DFT results

Ti4Fe2PdPtSb4 (I-4) by r2SCAN → mixing energy relative to Ti2FePtSb2 and Ti2FePdSb2 in the I-42d structure 0.302 meV per atom